DFT results

According to DFT-LDA, Ga-doped rutile TiO2 with 2 Ga replacing Ti and 1 O vacancy per 8 formula units (lowest arrangement found, (110) film clamped to the lattice of SnO2, space group P1) (remark: not checked against measurements; for one orientation of the dopants; the film keeps a shear from its dopants' order) has a basal-parameter misfit strain imposed on the film plane (+ tensile, − compressive) of 3.85 % and an in-plane strain εc imposed through lattice constant c (tensile > 0) of 8.36 %.
At the r2SCAN+rVV10 level, (Al, H) co-doped rutile TiO2 (1 Ti-site Al and 1 interstitial H in 8 f.u.) (lowest arrangement found, (101) film clamped to the lattice of SnO2, space group P1) (remark: not checked against measurements; for one orientation of the dopants; the film keeps a shear from its dopants' order) shows a basal-parameter misfit strain imposed on the film plane (+ tensile, − compressive) of 3.68 % and an in-plane strain εc imposed through lattice constant c (tensile > 0) of 8.79 %.
At the DFT-LDA level, rutile TiO2 with 2 Al for Ti and 1 O vacancy in 8 formula units (lowest arrangement found, (101) film clamped to the lattice of RuO2, space group P1) (remark: not checked against measurements; the film keeps a shear from its dopants' order) shows a basal-parameter misfit strain imposed on the film plane (+ tensile, − compressive) of -1.63 % and an in-plane strain εc imposed through lattice constant c (tensile > 0) of 5.13 %.